DFT results

1. YbCu2Si2 (I4/mmm, No. 139): r²SCAN atomic volume 16 A^3/atom
2. Nb5CoAuGa (Fmmm, No. 69): r²SCAN magnetization M 0.0 μB/atom
3. SrMgH4 (Cmc21, No. 36): r²SCAN formation energy from the elements -0.5 eV per atom
4. KAl(CO3)2 (R-3, No. 148): PBEsol, at 300 K with vibrations PBEsol volume at 300 K including vibrational effects 11.60 A^3/atom
5. LiBaP7 (P213, No. 198): r²SCANh theoretical band-gap energy 3.0 eV
6. ScZrPt2 (Fm-3m, No. 225): PBE calculated density 11.82 g/cc, formation energy ΔE_cp relative to the most competing phases 91 meV/atom, cohesive energy of the solid 6.42 eV per atom, DOS at E_F 0.92 per eV per atom
7. MgFeF6 (C2/c, No. 15): r²SCAN+U (remark: the magnetic order is undecided) largest local moment 3.32 μB, spontaneous magnetization 0.00 T, FM stabilisation energy against the most favourable competing order -1 meV per magnetic atom
8. W2Os5SiB2 (P4/mbm, No. 127): PBE theoretical band-gap energy 0.0 eV